Computed values

Compound; Symmetry; Functional; Remark; Lowest optical phonon at the zone centre (negative if imaginary) [cm⁻¹]
trigonal RbLiHgF₆; P312; PET-MAD-S 1.6 (machine-learned potential); -; 64.93
SrZnO2; P3121; DFT-PBEsol; -; 39.09
tetragonal Co₈Au; I4/mmm; MACE-MPA-0 (machine-learned potential); -; 103.5
SnPt3S4Se4; Cm; PET-OMat-S+D3(BJ) (machine-learned potential); -; 40.03
tetragonal MoPtNi₂; I4̄m2; SevenNet-0 (machine-learned potential); doubtful: it relaxed to a cell whose proportions differ from the given one's by over 8%; 123.1
rhombohedral In₅NP₄; R3m; DFT-PBEsol; -; 36.29
monoclinic Sr₃Cd₂P₄; C2/m; PET-OMat-S+D3(BJ) (machine-learned potential); -; 81.88
monoclinic Au₃Cu₇; C2/m; DFT-PBEsol; -; 67.19
monoclinic InAlS₃; C2/m; MACE-MPA-0+D3(BJ) (machine-learned potential); -; 50.09
Ti5NbIr6; Immm; MACE-MPA-0 (machine-learned potential); -; 77.28
hexagonal Cr₄AuGeC₂; P6̄m2; DFT-PBEsol; -; 62.10
orthorhombic AgCu₅; Cmmm; DFT-PBEsol; -; 122.1